DFT results

CaGaN (space group P4/nmm, no. 129) by r²SCAN -> shear modulus 57 GPa, Young's modulus E 139 GPa
Mn2Ni (space group Pnma, no. 62) by r²SCAN -> shear modulus 58 GPa, Young's modulus E 149 GPa
MgAs2 (space group I4_122, no. 98) by r2SCAN+rVV10 -> shear modulus 20 GPa, Young's modulus E 52 GPa
Sc2O2S (space group P6_3/mmc, no. 194) by r²SCAN -> shear modulus 75 GPa, Young's modulus E 193 GPa
Ag4HgI6 (space group Cc, no. 9) by r²SCAN -> shear modulus 5 GPa, Young's modulus E 14 GPa
NaAcS2 (space group I4_1/amd, no. 141) by r²SCAN -> shear modulus 24 GPa, Young's modulus E 60 GPa
defect chalcopyrite ZnAl2Te4 by r²SCAN -> shear modulus 22 GPa, Young's modulus E 54 GPa
MoPt (space group P4/mmm) by r²SCAN -> shear modulus 160 GPa, Young's modulus E 404 GPa
TaSn2 (space group Fddd, no. 70) by r²SCAN -> shear modulus 52 GPa, Young's modulus E 136 GPa
AgSn2Te3 (space group Immm) by r2SCAN+rVV10 -> shear modulus 22 GPa, Young's modulus E 58 GPa
Hg2SnSiP4 (space group I-4) by r²SCAN -> shear modulus 37 GPa, Young's modulus E 96 GPa
ZnSiAsP (space group Cc, no. 9) by r²SCAN -> shear modulus 54 GPa, Young's modulus E 134 GPa
BaPbCl2F2 (space group P4mm, no. 99) by r2SCAN+rVV10 -> shear modulus 21 GPa, Young's modulus E 56 GPa
Y3TaO7 (space group C222_1, no. 20) by r²SCAN -> shear modulus 87 GPa, Young's modulus E 218 GPa
SrAgGe (space group P-6m2) by r²SCAN -> shear modulus 26 GPa, Young's modulus E 65 GPa
Ra3RuO7 (space group P4/mbm) by r²SCAN -> shear modulus 30 GPa, Young's modulus E 79 GPa
MoIr2 (space group Immm, no. 71) by r²SCAN -> shear modulus 189 GPa, Young's modulus E 481 GPa
Ni2TaAl (space group Fm-3m, no. 225) by r²SCAN -> shear modulus 67 GPa, Young's modulus E 181 GPa
Mn7Pt9 (space group I4/mmm, no. 139) by r²SCAN -> shear modulus 90 GPa, Young's modulus E 233 GPa
Rb2CuSb (space group Cmcm) by r²SCAN -> shear modulus 7 GPa, Young's modulus E 17 GPa
Tm2Ru (space group I4/mcm, no. 140) by r²SCAN -> shear modulus 30 GPa, Young's modulus E 82 GPa
Sc3Te4 (space group R3m, no. 160) by r2SCAN+rVV10 -> shear modulus 18 GPa, Young's modulus E 46 GPa
melilite Sr2CoGe2O7 by r2SCAN+U -> shear modulus 35 GPa, Young's modulus E 92 GPa
Zr4CN (space group C2/m, no. 12) by r²SCAN -> shear modulus 42 GPa, Young's modulus E 114 GPa
Sc3TeI7 (space group P3m1, no. 156) by r2SCAN+rVV10 -> shear modulus 12 GPa, Young's modulus E 28 GPa
K2SnAs2S6 (space group P-3, no. 147) by r2SCAN+rVV10 -> shear modulus 19 GPa, Young's modulus E 48 GPa
NdMn6Ge6 (space group P6/mmm, no. 191) by r²SCAN -> shear modulus 86 GPa, Young's modulus E 207 GPa
Mn4Ta2O9 (space group P-3c1) by r2SCAN+U -> shear modulus 56 GPa, Young's modulus E 150 GPa
TlBiTe2 (space group R-3m, no. 166) by r²SCAN -> shear modulus 19 GPa, Young's modulus E 47 GPa
Sc2HfSe4 (space group Cmmm, no. 65) by r2SCAN+rVV10 -> shear modulus 47 GPa, Young's modulus E 116 GPa
Zn2CoSiO5 (space group C2/m) by r2SCAN+U -> shear modulus 44.9 GPa, Young's modulus E 120 GPa
Mn2CoGa (space group Imm2, no. 44) by r²SCAN -> shear modulus 77 GPa, Young's modulus E 190 GPa